First-principles data

According to r²SCAN, Zr₂NaO₂ (space group #166) has a total magnetic moment per atom of 0.0 Bohr magnetons per atom.
According to r²SCAN, Pd₆ZrNa (space group #139) has a ΔEf of -0.5 eV/atom.
At the HSE06 level, Bi₂Ba₇O₁₂ (space group #155) shows a calculated smallest valence-to-conduction band separation at the same k-point of 3.12 eV and a calculated E_gap with SO coupling of 3.13 eV.
According to RPBE, the (101̄1) surface plane of titanium(II) oxide (space group #189) has a RPBE ΔE_ads(*H) of -0.74 eV.
At the HSE06 level, HgNa₂GeS₄ (space group #82) shows a calculated E_gap of 2.9 eV.
According to r2SCAN+U, CuLiO₂ (space group #11) has a calculated smallest valence-to-conduction band separation at the same k-point of 0.92 eV.
At the r²SCAN level, Al₄NiBaSi₂ (space group #166) shows a total magnetic moment per atom of 0.0 Bohr magnetons per atom.
According to an optimally tuned hybrid (PBE-based, with a spin-orbit correction), Zn9Ge8Ta2O30 (space group R-3) has a calculated difference between the minimum direct gap and the fundamental gap with the optimally tuned hybrid functional of 0.02 eV.
According to r²SCAN, FeCo2Pt (space group P4/mmm) has a calculated E_gap of 0.0 eV.
According to r²SCAN, Sc2ZnSbBr (space group R-3m) (no spin) has a ΔEf of -1.1 eV/atom.
At the r²SCAN level, NaAg3Ge2O6 (space group P1) shows a cell volume per atom of 14 Å^3/atom.
According to r²SCAN, Mg5CdO6 (space group C2/m) has a ρ of 4.56 g/cc, an E_hull (compound itself excluded from the hull) of 55 meV/atom and a cohesive energy of the solid of 4.85 eV/atom.
At the r²SCAN level, Al₂TaHf (space group #139) shows a ρ of 9.82 g/cc, a cohesive energy of the solid of 5.71 eV/atom and a D(EF) of 0.447 per eV per atom.
According to r²SCAN, Ga₂ZnNi₉ (space group #123) has a total magnetic moment per atom of 0.3 Bohr magnetons per atom.
At the r2SCAN+rVV10 level, ordered SnTe₀.₇₅Se₀.₂₅ (space group #221) shows an elastic shear modulus of 31 GPa and an E-modulus of 77 GPa.
At the HSE06+D3 level, ThSn2S4 (space group P2/c) shows a calculated smallest valence-to-conduction band separation at the same k-point of 1.98 eV, a calculated E_gap with SO coupling of 1.43 eV, a ρ of 5.68 g/cc and an E_hull (compound itself excluded from the hull) of 115 meV/atom.
According to LDA, Ir₂Co (space group #194) has a cell volume per atom of 13 Å^3/atom.
According to HSE06, AgCu2TaTe4 (space group P-42m) has a calculated E_gap of 1.7 eV.
At the PBEsol level, VSr₃LiO₆ (space group #167) shows a ΔEf of -2.7 eV/atom.
At the r²SCAN level, Cu₄Rh₂Ba₂P₅ (space group #139) shows a ρ of 6.24 g/cc, an E_hull (compound itself excluded from the hull) of 9 meV/atom, a cohesive energy of the solid of 4.37 eV/atom and a D(EF) of 0.42 per eV per atom.
According to PET-MAD corrected by r2SCAN, by classical dynamics, WNa₅SbS₈ (space group #82) (element: Na, temperature: 600, vacancies: 2) has a base-10 logarithm of the sodium tracer diffusivity D* (or its upper bound) at 600 K and 2% vacancies on the Na sublattice, by MD using a DFT-corrected machine-learning potential of -4.68 cm²/s, a log σ_ion (or upper bound) for Na at T = 600 K and 2% Na-site vacancy concentration of 0.24 log₁₀ of S/cm and an activation energy of sodium self-diffusion with 2% vacancies on the sodium sublattice from molecular dynamics with a DFT-corrected interatomic potential of 0.09 eV.
According to r²SCAN, WTaN₂ (space group #12) has a bulk modulus B of 332 GPa.
According to r²SCAN, the (100) surface of HfZr2 (space group Cmcm) has a surface energy σ of 1.7 J/m2.
According to r²SCAN, the (101̄) surface plane of Ag₂Y₇CaGeSi₆As₃ (space group #8) has a surface energy σ of 1.1 J/m2.
At the r²SCAN level, PtSr (space group #225) shows a bulk modulus B of 48 GPa.
At the r²SCAN level, Ga₉Ge₂BiAs₆ (space group #5) shows a total magnetic moment per atom of 0.0 Bohr magnetons per atom.
At the r2SCAN+U level, MnMgCaO₄ (space group #26) shows a calculated E_gap of 1.8 eV.
At the r2SCAN+U level, Mo₅AgBa₄O₂₀ (space group #2) shows an E-modulus of 55 GPa.
At the r2SCAN+rVV10 level, Nb₄Ti₂CsSb₆ (space group #12) shows a ΔEf of -0.4 eV/atom.
According to HSE06, AlAgGeS₄ (space group #82) has a cell volume per atom of 23 Å^3/atom.
At the r²SCAN level, AlCaBO₄ (space group #4) shows an E_hull (compound itself excluded from the hull) of 56 meV/atom.
According to r²SCAN, Ba₃TiO₆ (space group #140) has a cell volume per atom of 17 Å^3/atom.